Task: estimate the DFT (PBEsol) result for Cd4As2Se (P-6m2).
Answer: electronic DOS in a window of about ±0.2 eV centered on the Fermi energy 0.085 states/eV per atom